First-principles data

- RbKNaReO₄ (space group I-4, no. 82): DFT (LDA) (remark: doubtful: the cell and its end members may not have kept one structure) energy of mixing from RbK2ReO4 and RbNa2ReO4 in the I-4 structure -11.40 meV/atom